According to DFT (PBEsol), the (100) surface of TiNbGe2 [Cmmm] (7.2 Å film) has an average nearest-neighbour interatomic distance of 2.609 Å, a slab thickness d between the centres of the outermost atoms of 5.613 Å and a shortest interatomic distance of 2.546 Å. According to DFT (PBEsol), the trigonal Cd2SrAs2(0001) surface [P-3m1] (22.0 Å thick film) has a conduction band minimum below the vacuum level of 4.00 eV. At the DFT (PBE) level, the (100) surface of orthorhombic TiNiSi [Pnma] (9.2 Å film) shows an electron work function of 4.70 eV. At the DFT (PBEsol) level, the (010) surface of Fe3Co [Immm] (7.9 Å film) shows an electron work function of 4.93 eV.